First-principles data

Sn₃S₂Se₄ (space group C2/m, #12) by PBE+D3(BJ) → theoretical band gap 0.5 eV
MgCdZn₂O₄(112̄0) (space group P3m1, #156), 8.3 Å thick by PBEsol → theoretical band gap 1.1 eV
In₂Ga₂P₃As(112̄0) (space group R3m, #160), 8.2 Å thick by PBE+D3 → theoretical band gap 1.3 eV
CdSnTe2 (space group R-3m), (11-20) surface, 6.7 Å film by optB86b-vdW → theoretical band gap 0.0 eV